Simulation summary

Compound  System  Theory  Remark  log10(θ) at adsorption-desorption equilibrium for the intact molecule, 250 °C, reactions ignored
methylated amorphous SiO2 with 2.8 Si-CH3/nm² and 1.4 OH/nm² (model of SiOCH)  H2 adsorbed on a full inhibitor layer of hexafluoroacetylacetone (enol) (bound by Hhfac + OH* → C5HO2F6* + H2O; 0.7 per nm²), 1.45 nm² periodic slab, gas held at 10 Pa  transition-state theory on optB88-vdW//r²SCAN+rVV10  r2SCAN+rVV10 missed its lab check on layers' densities and losses; one patch of a glass that a learned potential made; the slab may have a lower form  -7.1